CsLuTeSe [No. 160] by DFT-HSE06 -> theoretical smallest valence-to-conduction band gap at the same k-point 2.507 eV
CsZn4BiAs2 [No. 123], uniaxial strain ∥ [001]: -1% by DFT-HSE06 -> total energy per atom referenced to zero strain 0.358 meV per atom, tension-positive uniaxial stress -0.407 GPa